formula, space group, theory, result
Hf4 Sc1 Zr4, "I4/mmm, tetragonal", DFT (r2SCAN), abs(CQ) for Hf 23.5 MHz; max. NQR freq. (Hf) 4.66 MHz; Vzz(Zr) -2.01 ×10²¹ V/m²; quadrupole asymmetry parameter for zirconium 0.55; abs(CQ) for Zr 8.57 MHz; max. NQR freq. (Zr) 2.44 MHz
Ba9 Ge4 O1, "I4/m, tetragonal", DFT (r2SCAN), abs(CQ) for O 0.022 MHz; max. NQR freq. (O) 0.007 MHz
ScAuGaAl, Pmmm, DFT (r2SCAN), abs(CQ) for Ga 28.1 MHz; max. NQR freq. (Ga) 16.0 MHz; Vzz(Al) 1.82 ×10²¹ V/m²; quadrupole asymmetry parameter for aluminum 0.00; abs(CQ) for Al 6.45 MHz; max. NQR freq. (Al) 1.93 MHz
Ba2 I6 K1 Na1, "R3, rhombohedral", r²SCAN+rVV10, abs(CQ) for Na 0.075 MHz; max. NQR freq. (Na) 0.037 MHz
Al2 Pd2 Sr1, "I4/mmm, tetragonal", DFT (r2SCAN), abs(CQ) for Pd 45.2 MHz; max. NQR freq. (Pd) 13.6 MHz; Vzz(Al) -0.62 ×10²¹ V/m²; quadrupole asymmetry parameter for aluminum 0.00; abs(CQ) for Al 2.20 MHz; max. NQR freq. (Al) 0.661 MHz
Ba1 Co2 O7 Sn2, "C2/m, monoclinic", r²SCAN+U, abs(CQ) for Co 100 MHz; max. NQR freq. (Co) 21.4 MHz; Vzz(Sn) -4.93 ×10²¹ V/m²; quadrupole asymmetry parameter for tin 0.02
Al1 Ga1 Pt2 Sr2, "Ibam, orthorhombic", DFT (r2SCAN), abs(CQ) for Ga 7.81 MHz; max. NQR freq. (Ga) 4.47 MHz; Vzz(Al) 0.61 ×10²¹ V/m²; quadrupole asymmetry parameter for aluminum 0.52; abs(CQ) for Al 2.16 MHz; max. NQR freq. (Al) 0.618 MHz
Au3 Ca2 Ga2, "C2/m, monoclinic", DFT (r2SCAN), abs(CQ) for Ga 8.13 MHz; max. NQR freq. (Ga) 4.11 MHz
B2 Cl1 La1 O4, "P-1, triclinic", DFT (r2SCAN), abs(CQ) for Cl 6.94 MHz; max. NQR freq. (Cl) 3.67 MHz
C1 Cr2 Pd2, "R-3m, rhombohedral", DFT (r2SCAN), abs(CQ) for Pd 108 MHz; max. NQR freq. (Pd) 31.6 MHz; Vzz(C) 0.55 ×10²¹ V/m²; quadrupole asymmetry parameter for carbon 0.50
Hf2 Pd2 Sn1, "P4/mbm, tetragonal", DFT (r2SCAN), abs(CQ) for Pd 93.4 MHz; max. NQR freq. (Pd) 27.6 MHz; Vzz(Sn) 7.42 ×10²¹ V/m²; quadrupole asymmetry parameter for tin 0.00
Bi1 Mo1 O6 Pa1, "P-31c, trigonal", DFT (r2SCAN), abs(CQ) for Mo 7.67 MHz; max. NQR freq. (Mo) 2.30 MHz; Vzz(O) 4.04 ×10²¹ V/m²; quadrupole asymmetry parameter for oxygen 0.50; abs(CQ) for O 2.50 MHz; max. NQR freq. (O) 0.718 MHz
Cu1 Na2 P2 Rb3, "P63/mmc, hexagonal", r²SCAN+rVV10, abs(CQ) for Cu 64.6 MHz; max. NQR freq. (Cu) 32.3 MHz; Vzz(P) -1.45 ×10²¹ V/m²; quadrupole asymmetry parameter for phosphorus 0.00
C1 Sc2 Sn1 Ti1, "P4/mmm, tetragonal", DFT (r2SCAN), abs(CQ) for Ti 77.6 MHz; max. NQR freq. (Ti) 16.6 MHz; Vzz(Sn) -4.16 ×10²¹ V/m²; quadrupole asymmetry parameter for tin 0.00; Vzz(C) -0.88 ×10²¹ V/m²; quadrupole asymmetry parameter for carbon 0.00
Cl6 Cr2 K1, "P-31m, trigonal", r²SCAN+U+rVV10, abs(CQ) for Cr 19.4 MHz; max. NQR freq. (Cr) 9.70 MHz; Vzz(Cl) 11.7 ×10²¹ V/m²; quadrupole asymmetry parameter for chlorine 0.63; abs(CQ) for Cl 23.0 MHz; max. NQR freq. (Cl) 12.3 MHz
K6I3Br2Cl, C2/m, r²SCAN+rVV10, abs(CQ) for Cl 1.40 MHz; max. NQR freq. (Cl) 0.699 MHz
Ag3 Ba2 Pd1 Sb4, "P-4m2, tetragonal", r²SCAN+rVV10, abs(CQ) for Pd 10.6 MHz; max. NQR freq. (Pd) 3.18 MHz
As1 Hg1 Sb1, "R3m, rhombohedral", r²SCAN+rVV10, abs(CQ) for As 15.9 MHz; max. NQR freq. (As) 7.97 MHz
Ir1 La1 Mg1 O6, "P312, trigonal", DFT (r2SCAN), abs(CQ) for Mg 1.35 MHz; max. NQR freq. (Mg) 0.405 MHz; Vzz(O) 6.14 ×10²¹ V/m²; quadrupole asymmetry parameter for oxygen 0.69; abs(CQ) for O 3.80 MHz; max. NQR freq. (O) 1.06 MHz
Ba1 O7 Os2 Rb2, "I4/mmm, tetragonal", DFT (r2SCAN), abs(CQ) for Ba 13.2 MHz; max. NQR freq. (Ba) 6.58 MHz
Ba2 I2 O1, "Ibam, orthorhombic", r²SCAN+rVV10, abs(CQ) for O 0.343 MHz; max. NQR freq. (O) 0.102 MHz; Vzz(I) 6.24 ×10²¹ V/m²; quadrupole asymmetry parameter for iodine 0.54; abs(CQ) for I 104 MHz; max. NQR freq. (I) 29.6 MHz
BaCaRhGa, R3m, r²SCAN+rVV10, abs(CQ) for Ga 44.4 MHz; max. NQR freq. (Ga) 22.2 MHz
Yb7Co4InGe12, P4/m, DFT (r2SCAN), abs(CQ) for In 166 MHz; max. NQR freq. (In) 27.7 MHz
MgPtIn, P-62m, DFT (r2SCAN), abs(CQ) for In 53.2 MHz; max. NQR freq. (In) 8.73 MHz